| formula | space group | case | functional | remark | result | expt. |
|---|---|---|---|---|---|---|
| Ag-Al compound Ag₄Al₃ | I4mm | - | revTPSS | doubtful | average DOS within approximately ±0.2 eV of the Fermi level 0.396 states/eV per atom | - |
| LaRhSi2 | Cmcm | - | PBEsol | - | average DOS within approximately ±0.2 eV of the Fermi level 0.543 states/eV per atom | - |
| cobalt digermanide | C2/m | - | SG4 | - | average DOS within approximately ±0.2 eV of the Fermi level 0.454 states/eV per atom | - |
| Hf₂CoNi₃Si₄ (hafnium cobalt nickel silicide) | Cm | shear strain of +2.25% between the [001] and [010] directions | r²SCAN | - | average DOS within approximately ±0.2 eV of the Fermi level 0.630 states/eV per atom; E_strained − E_unstrained 1.652 meV per atom; shear component of the stress tensor 1.798 GPa | - |
| triiron aluminide | Fm3̄m | uniaxial [110] strain of +0.75% | LDA (VWN) | - | average DOS within approximately ±0.2 eV of the Fermi level 1.031 states/eV per atom; Fermi-surface average of v_F 2.063 10⁵ m/s; spin polarization near E_F -13.34 %; highest spin magnetic moment among all atomic sites 2.273 Bohr magnetons | unstrained Fe3Al (ordered bcc, Fm-3m): ordered moment 2.14 μB (for Fe, Fe site with eight Fe neighbours) |
| Ta-Pt-Ni compound TaPt₂Ni | I4/mmm | - | r²SCAN | - | average DOS within approximately ±0.2 eV of the Fermi level 0.402 states/eV per atom; Fermi-surface average of v_F 5.047 10⁵ m/s; Hill shear modulus 121.3 GPa; aggregate Young's modulus Y (VRH) 317.4 GPa; relative total energy (Pmmn phase taken as zero) 12.09 meV per atom; ν_H 0.308 | - |
| B₄N₂PSb | Cm | (100)-plane biaxial strain: -3% | r²SCAN+rVV10 | - | average DOS within approximately ±0.2 eV of the Fermi level 0.091 states/eV per atom; mean in-plane stress (negative in compression) -12.64 GPa | - |
| Mn-W-Sn compound Mn₂W₃Sn | Cmmm | - | PBEsol | - | average DOS within approximately ±0.2 eV of the Fermi level 0.620 states/eV per atom; spin polarization near E_F 52.40 %; highest spin magnetic moment among all atomic sites 1.127 Bohr magnetons | - |